DFT results

[r²SCAN] RhInBi (110) (space group #216), 16.0 Å film: average DOS within approximately ±0.2 eV of the Fermi level = 0.464 states/eV per atom
[LDA] KCdAs (space group #129): calculated bandgap = 0.00 eV